First-principles data

LDA predicts that Bi₂S₂Se (No. 71) has a mean atomic volume of 28.7 Å3/atom.
HISS gives Zn2Hg2SeTe3 (P3m1) (-1.6% biaxial strain in the (10-10) plane) a computed VBM–CBM gap of 0.66 eV.
r2SCAN predicts that Ru₄NiRh₃P₄ (No. 215) has a theoretical density of 9.063 g/cc, an average nearest-neighbour interatomic distance of 2.367 angstrom, an a of 5.475 angstrom and an average Rh-site bond length (4 nearest neighbors) of 2.374 angstrom.
HSE06 predicts that Rb₂Cd₂F₄BrCl (No. 107) has a computed direct gap Eg,dir of 4.634 eV.